First-principles data

## H_i near the amorphous SiO2/amorphous InGaZnO4 interface, model 2, z = 0.8 Å into a-InGaZnO4 (z = 0 at interface 2), nearest bonded atoms 1 O at q = +1, 1 Ga and 1 In at q = -1
HISS results
remark: one site in one model; one charge is only metastable; the glass itself may hold the carrier; its depth differs with its charge; the same calculation in HSE06 missed its lab check
Fermi level above the amorphous InGaZnO4 VBM at which charge states +1 and -1 have equal formation energy: 4.06 eV